Crystal; Space group; System; Theory; Remark; Result
the gas-phase dissociation SiCl2BrI⁻ → SiCl2I + Br⁻; -; -; ωB97M-V//ωB97X-D3(BJ); not checked against measurements; E_diss at 0 K 1.88 eV
initially bare Mo(110), after adsorbing 10.7 Cl per nm²; -; 0.84 nm² cell; RPBE//r2SCAN+rVV10; r2SCAN+rVV10 missed its lab check on level shifts; "work function 5.07 eV; work function change relative to the unmodified surface 0.68 eV"
NiSi2; Fm-3m; randomly placed Si atoms on Ni sites, 12.1 per 100 lattice sites, or 36% of the Ni sites; GGA-PBEsol; "the lattice partly rebuilt itself on relaxing; a cell changed shape, which a film might not allow"; "density ρ 3.96 g/cc; volume dilatation referred to a perfect lattice of as many sites (uncertain by no less than 0.5 percentage points) 11.2 %"
Cu3 cluster adsorbed on clean alpha-Al2O3(0001); -; putative global minimum, unreacted with the surface; r2SCAN+rVV10; "this method missed its lab check; the flat form isn't level"; "average adatom–adatom binding energy per atom of the cluster, isolated-adatom reference (positive = attractive) 1.03 eV; energy to remove one atom from the cluster as an isolated adatom 1.18 eV; formation energy per atom relative to the bulk metal 1.70 eV; per-atom atomization energy of the supported cluster, to free atoms and the bare surface 2.44 eV"
monoclinic HfO2; P21/c; F on O's site, in its lowest form at each charge; HSE; "the supercell may bias an open shell's anisotropy; not checked against measurements"; "slope of the defect formation energy versus biaxial strain in the (001) plane (tensile positive) for charge state 0 -25 meV/%; dE_f/dε (uniaxial stress ∥ [100], tensile ε > 0, q = 0) -33 meV/%"
HfCp2Cl2 adsorbed on 4H-SiC(0001), with one OH on each top Si atom; -; 1.02 intact molecules per nm²; r2SCAN+rVV10; an idealized termination; "substrate deformation energy E_def,sub 0.05 eV; deformation energy of the adsorbate 0.01 eV; interaction term of the adsorption energy, with adsorbate and surface in their deformed geometries -0.72 eV; nonlocal dispersion contribution to the adsorption energy -0.50 eV"
amorphous Ta2O5 with 4.7 OH/nm²; -; "reaction O-H* + Ru(tmm)(CO)3 → O-Ru(CO)3(tmm·H)* (Ru(tmm)(CO)3 = tricarbonyl(trimethylenemethane)ruthenium) at a full inhibitor layer of acetic acid (bound by AcOH + OH* → C2H3O2* + H2O; 3.9 per nm²), less one molecule per cell,, lateral cell area 1.27 nm², under 10 Pa of gas"; transition-state theory on r2SCAN+rVV10; "not checked against measurements; one patch of a glass that a learned potential made; the product can fall back, so it assumes a further step that takes 1 s; the slab has a lower form; with estimated vibrations"; "log10 of the site-normalized net reaction rate in s⁻¹ at 150 °C, with competing channels neglected -6.1; log10 of the site-normalized net reaction rate in s⁻¹ at 250 °C, with competing channels neglected -7.6; log10 of the site-normalized net reaction rate in s⁻¹ at 350 °C, with competing channels neglected -8.7"
loss of the CH3CH(CH3)O ligand from Al(CH3CH(CH3)O)(CH3)* to form Al(CH3)* and CH3CH(CH3)O* on the Al-terminated (110) surface of Al3Ti; -; -; harmonic transition-state theory on optB88-vdW//rev-vdW-DF2; "the same calculation in rev-vdW-DF2 missed its lab check on barriers; the saddle has no imaginary mode on a rigid slab"; "decadic logarithm of the forward rate coefficient in s⁻¹ at 200 °C 6.7; decadic logarithm of the forward rate coefficient in s⁻¹ at 300 °C 7.7; decadic logarithm of the forward rate coefficient in s⁻¹ at 400 °C 8.4; log10 of the backward rate constant in site⁻¹ s⁻¹ at 300 °C and unit coverages 10.5"
Ag; Fm-3m; (7 7 -1) face, unreconstructed (110) vicinal; RPBE on rescaled PBEsol geometries; not checked against measurements; specific surface energy 0.65 J/m2
wet-etch step in which aqueous F⁻ breaks the Sn-O bond of the SnO2 cluster model Sn(OH)3-OSn(OH)3; -; no further explicit waters, etchant at 1 mol/L, a path on which the metal first binds the new group; ωB97M-V/SMD//B3LYP-D4; "this method missed its lab check; the metal has fewer neighbors than in many solids, so may react far more easily than its film; the metal may hold too few waters; with so few waters the separated reactants lie too high, so the etchant seems too reactive; ωB97M-V's barriers on metals are below measured ones; forms with a further bridge, which can be much lower, were left out"; "ΔG‡ at 25 °C (maximum rise in G from the reactants or any prior minimum) 111.1 kJ/mol; log10 of the Eyring rate constant per bond (s⁻¹) at 25 °C and 1 M etchant -6.7"
gaseous MoCl(CO); -; name: carbonylchloromolybdenum; ωB97M-V//ωB97X-D3(BJ); -; 2S+1 (ground state) 6
elementary step SiCl3I* + * → SiCl3* + I* on NbSi2(10-12) with Si termination; -; -; r2SCAN+rVV10//rev-vdW-DF2; the same calculation in rev-vdW-DF2 missed its lab check; "forward activation barrier from the adsorbed reactant 0.31 eV; transition-state energy relative to the gas-phase reactant -0.25 eV"
O adsorbed on clean Pt(111), coverage 7.5 nm⁻²; -; 0.80 nm² surface cell; RPBE//r2SCAN+rVV10; "a rebuilt layer, which a real surface needn't reach; r2SCAN+rVV10 missed its lab check on level shifts; r2SCAN+rVV10's magnetism here may be an artefact"; "work function 5.91 eV; work function change relative to the unmodified surface 0.41 eV"
monoclinic (P21/c) ZrO2 with Y on 12.5% of the cation sites and Nb on 12.5% of the cation sites; -; stress-free, one quasi-random Zr24Y4Nb4O64 cell; DFT-LDA; not checked against measurements; total energy difference with respect to the polar Pca2_1 polymorph -22.9 meV per formula unit
a-In–Ga–Zn–O with cation ratio In:Ga:Zn = 3:1:2; -; In atom (bonded to 6 O at 2.10 to 2.37 Å), quenched structure 2, no defects; r2SCAN with semicore states; "such values missed their lab check, which had only other elements; a learned potential made the glass"; ¹¹⁵In NMR quadrupolar coupling parameter C_Q -260 MHz
rock-salt MgO; -; substitutional yttrium impurity at the magnesium site (Y_Mg), Δμ_i = 0 for all elements, relative to the elemental phases; rev-vdW-DF2 with HSE06 band edges; not checked against measurements; "formation energy with the Fermi level at midgap -0.30 eV; favoured charge state with the Fermi energy at the middle of the band gap 1 e"
Pt(001)/P4mm-PbTiO3(001)/Pt(001) junction in short circuit; -; 17 cation planes thick, ending in PbO, fcc Pt strained to fit the film, abrupt single-domain model, at the interface that the polarization points away from; r2SCAN+rVV10; not checked against measurements; "number of contacts from film O to electrode Pt, normalized by interface area 6.6 per nm²; minimum d(O–Pt) across the interface (film O, electrode Pt) 1.98 angstrom; mean contact distance d(O_film–Pt_electrode) 1.98 angstrom; number of contacts from film Pb to electrode Pt, normalized by interface area 6.6 per nm²; minimum d(Pb–Pt) across the interface (film Pb, electrode Pt) 2.75 angstrom; mean contact distance d(Pb_film–Pt_electrode) 2.75 angstrom"
amorphous In-Ga-Zn oxide (In:Ga:Zn = 4:2:3); -; O atom (bonded to 2 In, 1 Ga and 1 Zn at 1.92 to 2.30 Å), defect-free, quenched sample 2; r²SCAN; "such values missed their lab check; a learned potential made the glass"; "oxygen-17 quadrupolar coupling C_Q -2.66 MHz; electric field gradient asymmetry parameter 0.59"
gaseous SnCl(OH)3; -; name: chlorotrihydroxotin; ωB97M-V//ωB97X-D3(BJ); -; "Sn 5s AO contribution to the excess-electron MO (optimized anion) 32 %; O 2p AO contribution to the excess-electron MO (optimized anion) 23 %; Sn 5p AO contribution to the excess-electron MO (optimized anion) 20 %; Cl 3p AO contribution to the excess-electron MO (optimized anion) 16 %; fraction of the relaxed anion's excess-electron orbital outside the occupied free-atom shells 5 %; r_rms (added-electron orbital, anion at its optimized geometry) 2.1 angstrom"
Ru_6 cluster on monolayer MoS2; -; energetically best arrangement flat on the substrate; r2SCAN+rVV10; the flat form isn't level; "minimum Ru-Ru interatomic distance in the cluster 2.45 angstrom; minimum distance to surface S atoms 2.16 angstrom; sum of the Bader charges of the cluster atoms 1.18 e; net spin magnetisation of the cluster by Hirshfeld partitioning 0.2 Bohr magnetons; adhesion energy relative to the free cluster frozen in its supported geometry (positive = bound) 7.82 eV"
zinc-blende InP; F-43m; substitutional silver impurity at the indium site (Ag_In); r2SCAN+rVV10; -; QTAIM charge of the Ag atom with the defect in the -2 charge state 0.13 e
amorphous indium gallium oxide with an atomic In:Ga ratio of 2:1; -; "Ga atom (neighbours O at 1.81, 1.85, 1.85 and 1.99 Å; nearest metal In at 3.05 Å; 2.32 Å from the defect) at an O vacancy (charge +2; the missing O was bonded to 1 In and 2 Ga; nearest metals Ga at 2.3 Å, Ga at 2.4 Å, In at 2.4 Å, Ga at 3.1 Å and Ga at 3.1 Å)"; r2SCAN ΔSCF; "not checked against measurements; a learned potential made the glass; the structure isn't a minimum in HSE06; includes a lasting rearrangement of the glass; without the cell's charged background, about 0.2 eV higher per unit of positive charge"; Ga 2p core-level binding energy shift relative to the Ga average in the defect-free film 0.63 eV
gas-phase ion-pair formation e⁻ + Si(nPr) → Si⁻ + nPr⁺ (rearranged) + e⁻; -; -; PBE0-D3(BJ)//ωB97X-D3(BJ); not checked against measurements; thermodynamic threshold (T = 0 K) 8.56 eV
niobium-doped SnO2 (P42/mnm) with [Nb_Sn] = 5.7×10²⁰ cm⁻³ (2.08% of that sublattice); -; neutral dopants in a periodic supercell, undoped r2SCAN lattice parameters, without SOC; LAK on r2SCAN geometries; "the same calculation in HSE06 missed its lab check; dopant states pin the Fermi level, so the carrier count is an estimate"; calculated dopant-induced band-gap change ΔE_g between host-derived band edges 0.065 eV
GaF3(s); R-3c; etch reaction GaF3(s) + 2 PMe3(g) → GaF3(PMe3)2(g); rev-vdW-DF2//r2SCAN+rVV10; only r2SCAN+rVV10 has a lab check's verdict; overall reaction energy, normalized per atom removed -0.11 eV
gas-phase dissociative ionization e⁻ + mmp → CH3OCH2C(O)CH3 + CH3⁺ + 2 e⁻; -; parent molecule: 1-methoxy-2-methyl-2-propoxyl radical; r2SCAN-D4//ωB97X-D3(BJ); not checked against measurements; thermodynamic threshold (T = 0 K) 10.40 eV
bare Rh(111) slab; -; "C atom (bonded to O and 2 C, and to Rh of the surface; C-O 1.37 Å, C-C 1.47 to 1.52 Å, C-surface Rh 2.12 Å) of intact adsorbed hexafluoroacetylacetone (enol), surface coverage 1.01 nm⁻²"; r2SCAN+rVV10; -; vertical position with respect to the top non-H surface atom prior to adsorption 2.0 angstrom
orthorhombic Hf0.5Zr0.5O2 sandwiched between W(001) electrodes with 6.0 additional O atoms/nm²; -; mean line of the regular W atoms inside the electrode in a stack; PBEsol on r2SCAN geometries; "one small model of the interface; the stack has a lower, rebuilt form"; site-to-site standard deviation of the initial-state W 4f binding energy shift 0.02 eV
CH3OH(ads) → CH2OH(ads) + H(ads) on Si-terminated RhSi(011) (MnP type, axes b < a < c); -; -; optB88-vdW//rev-vdW-DF2; not checked against measurements; Δ_rE for separately adsorbed species 0.25 eV
W substituting for Ru at the Σ5 (310)[001] symmetric tilt grain boundary in CsCl-type RuAl; -; 1.18 solute atoms per nm²; GGA-PBEsol; not checked against measurements; segregation energy from the same sort of site in bulk RuAl (negative if bound) at the most stable site -1.29 eV
gas-phase reaction TiCp(OtBu)3 → TiCp(OtBu)2 + OtBu; -; -; a collision-limit estimate on ωB97M-V//PBE0-D3(BJ); not checked against measurements; "common logarithm of an upper bound on the high-pressure-limit rate constant in s⁻¹ at 200 °C -16.7; common logarithm of an upper bound on the high-pressure-limit rate constant in s⁻¹ at 300 °C -10.2; common logarithm of an upper bound on the high-pressure-limit rate constant in s⁻¹ at 400 °C -5.6"
gaseous [Sc(NH2)3]2; -; -; PBE0-D3(BJ); -; "dipole moment μ 0.04 D; E(HOMO) -6.54 eV; calculated HOMO-LUMO energy gap 5.82 eV; zero-point energy (ZPE) 386.9 kJ/mol; standard entropy S° at 298 K 533 J/(mol K); wavenumber of the strongest IR-active mode in the harmonic approximation 669 cm^-1"